Calculated properties

crystal; symmetry; case; method; remark; result
extra Ca atom in fluorosilicate glass (SiOF) with 7% F; -; charge state +2, averaged over the lowest-energy site in each cell; DFT (r2SCAN); "this method missed its lab check; the glass is a bond-switching model"; distance from Ca to its nearest atom 2.30 Å
interstitial calcium impurity in amorphous hydrogenated carbon (a-C:H, 36% H); -; charge state 0, averaged over the lowest-energy site in each cell; DFT (r2SCAN); "this method missed its lab check; the glass is a bond-switching model; charge or spin leaves the guest in some cells; an electronic state is unsure"; distance from Ca to its nearest atom 2.25 Å
ordinary-density a-SiO2 from a bond-switching model, with one extra Ca atom; -; charge state +1, averaged over the lowest-energy site in each cell; DFT (r2SCAN); "this method missed its lab check; the glass is a bond-switching model"; distance from Ca to its nearest atom 2.28 Å
Zr; #194; Ca replacing Zr at the I_2 fault, (0001) plane,; DFT (r2SCAN); -; "distance from Ca to its nearest atom (on the site nearest the fault plane) 3.279 Å; distance from Ca to its nearest atom (far from the fault) 3.259 Å; relaxation volume (far from the fault) 6.9 Å³"